First-principles data

Calculations on RuCo6Ni2 (Immm) with GGA-PBEsol (remark: doubtful: two programs disagree under PBEsol) yield a net magnetization of 1.2 μB per atom.

Calculations on Pd5Ni (P-62m, #189) with HSE yield a net magnetization of 0.5 μB per atom.

Calculations on MnFe5Pd2 (I4/mmm, #139) with WC yield a net magnetization of 2.1 μB per atom.

With GGA-PBEsol, we obtain for Fe6GaMg (P4/mmm) a net magnetization of 1.8 μB per atom.

With MS-B86bl, we obtain for CaMoF6 (R-3m, #166) (in the SrMoF6 lattice) a net magnetization of 0.2 μB per atom.

With HSE, we obtain for Mn2AuCuN (P4/mmm) a net magnetization of 0.0 μB per atom.

With LDA, we obtain for FeCo5Li2 (I4/mmm, #139) a net magnetization of 1.2 μB per atom.

Calculations on Fe6GaTl (P4/mmm) (-1.5% biaxial strain in the (001) plane) with r²SCAN yield a net magnetization of 1.9 μB per atom.

With GGA-PBEsol, we obtain for Y2FeC (Immm, #71) a net magnetization of 0.2 μB per atom.

Calculations on FeCuGa2 (P4/mmm, #123) (uniaxial strain ε = +1.2% along [001]) with LDA (remark: doubtful: it relaxed to a cell whose proportions differ from the given one's by over 8%) yield a net magnetization of 0.0 μB per atom.

With LDA (VWN), we obtain for VPtSe2Te2 (P-3m1, #164) (in the TaPtSe2Te2 lattice) a net magnetization of 0.1 μB per atom.

With GGA-PBEsol, we obtain for CuAl2-type iron distannide ([100]–[001] shear strain: +4.5%) a net magnetization of 0.5 μB per atom.

With rMS-RPBEl, we obtain for UCoAl (P-62m, #189) (ε_biax = +2.25% in the (0001) plane) a net magnetization of 0.4 μB per atom.

Calculations on Mn4IrPdNi2 (Cmmm, #65) (at p = 10 GPa) with GGA-PBEsol yield a net magnetization of 0.6 μB per atom.

Calculations on NbMnNi2 (I4/mmm) (on the lattice of MoMnNi2) with r²SCAN yield a net magnetization of 0.7 μB per atom.

Calculations on CuNi5Mn2 (I4/mmm, #139) with r²SCAN yield a net magnetization of 1.3 μB per atom.

With GGA-PBEsol, we obtain for Ru4IrCoSi2 (P-4m2, #115) a net magnetization of 0.1 μB per atom.

With GGA-PBEsol, we obtain for Mg7MnO8 (P4/mmm, #123) (uniaxial strain ε = -1% along [110]) a net magnetization of 0.3 μB per atom.

Calculations on NdOBiS2 (P4/nmm) with HSE06+D3(BJ) yield a net magnetization of 0.6 μB per atom.

With rev-vdW-DF2, we obtain for WVS4 (R3m) a net magnetization of 0.1 μB per atom.

With AM05, we obtain for Ba2NbMoO6 (Fm-3m) (at 20 GPa) (remark: not the ground state) a net magnetization of 0.0 μB per atom.

With BEEF-vdW, we obtain for BaV3O8 (C2/m, #12) (ε_biax = +2% in the (001) plane) a net magnetization of 0.1 μB per atom.

Calculations on TiFe4In (F-43m, #216) (ε_biax = +0.8% in the (111) plane) with r²SCAN (remark: doubtful) yield a net magnetization of 1.3 μB per atom.

Calculations on Fe5Pt4Co (P4/mmm, #123) with WC yield a net magnetization of 1.8 μB per atom.